Calculated properties

Sn at the Cu(111)/Ta-terminated rock-salt TaN(111) coincidence interface, one solute per 0.72 nm² of interface, lattice-matched at 13:9 surface cells with a 13.9° twist, mismatch strain of -2.3% and -2.3% taken up by TaN | r2SCAN (remark: this method missed its lab check; an idealized interface, with no sites tried inside the TaN; the partner has distorted; the conductor would break within itself first) | Rice-Wang change in work of separation per solute atom, solute on the TaN fracture surface (negative if embrittling): -1.46 eV | segregation-induced change in W_sep per unit area (solute staying on the TaN fracture surface): -0.33 J m⁻²
Mo_Ni at the Σ3 (111)[1-10] STGB in CsCl-type NiAl, 1 solute atom per 0.57 nm² | PBEsol (remark: not checked against measurements) | ΔW_sep per solute atom (Rice-Wang), solute at the most stable site of either fracture surface, negative for embrittlement: 0.00 eV
Ag at the Σ3 (110) twist grain boundary in bcc Mo, one solute atom per 0.84 nm² | PBEsol (remark: only its sign in r2SCAN was checked against measurements) | ΔW_sep per solute atom (Rice-Wang), solute at the most stable site of either fracture surface, negative for embrittlement: -1.41 eV
Cl substitution for Si at the (112)[1-10] symmetric tilt GB in C11b-type WSi2, 1 solute atom per 0.82 nm² | PBEsol (remark: not checked against measurements) | ΔW_sep per solute atom (Rice-Wang), solute at the most stable site of either fracture surface, negative for embrittlement: -2.75 eV